BeMg3S4 (P-43m); r²SCAN+D4; average electronic part of the relative permittivity: 4.060; zero-frequency electronic refractive index (directional average): 2.015; Δn (ne − no): 0.000
tetragonal CdZnSSe (P-4m2); DFT (PBEsol) (remark: doubtful); average electronic part of the relative permittivity: 7.037; zero-frequency electronic refractive index (directional average): 2.653
Ca2ThTe4 (Cmmm); r²SCAN+D3(BJ)-ATM; average electronic part of the relative permittivity: 6.331; zero-frequency electronic refractive index (directional average): 2.516
monoclinic SrZrP₂O₈ (C2/m), lattice parameters set to SrZrAs₂O₈ values; r2SCAN meta-GGA; average electronic part of the relative permittivity: 2.854; zero-frequency electronic refractive index (directional average): 1.690